According to LAK on r2SCAN geometries, an O atom (neighbours Ga at 1.80 Å (which has 3 O), Ga at 1.86 Å (4 O), Zn at 2.01 Å (4 O); 2.18 Å from the defect) at an O vacancy (charge +2; the missing O was bonded to 1 In, 1 Ga and 1 Zn; nearest metals Zn at 1.9 Å, In at 2.2 Å, Ga at 2.5 Å, Ga at 3.2 Å and Ga at 3.3 Å) in a-InGaZnO4 at a low density of 4.75 g/cm³ (remark: such values missed their lab check; a learned potential made the glass) has a NQCC C_Q for ¹⁷O of 4.10 MHz and an electric field gradient asymmetry parameter of 0.51.